Within PBEsol, Pd5Cu2Sb (I4/mmm) is found to have a bulk modulus of 183 GPa. Nb4SiBi2 (I4/mcm) was studied in PBEsol, where its bulk modulus equals 126 GPa. Within PET-OMat-S (machine-learned potential), Hg4N2ICl (P63/mmc) is found to have a bulk modulus of 46 GPa. Sr6ZrO8 (Fm-3m) was studied in PBEsol, where its bulk modulus equals 93 GPa. Within PET-MAD-S 1.6 (machine-learned potential), CuHg2AlS4 (I-4) is found to have a bulk modulus of 67 GPa. Within PBEsol, Zr2NiCu (P21/m) is found to have a bulk modulus of 135 GPa. HfTe (P4/nmm) was studied in BEEF-vdW, where its bulk modulus equals 43 GPa. Sc2AlSi2 (P4/mbm) was studied in r2SCAN, where its bulk modulus equals 108 GPa.